Simulation summary

[DD-PBE0 on HSE06 geometries] Si, (V_Si + Se_Si) complex, charge +1, spin 1/2, about Cs symmetry, nucleus: Si with 4 Si at 2.34 to 2.38 Å, 5.92 Å from the atom with the most spin, mean of 2 alike (remark: the isotropic part lacks core polarization): Fermi-contact hyperfine coupling a for silicon-29 = -16.6 MHz, b(²⁹Si) (A∥ = a + 2b) = -3.41 MHz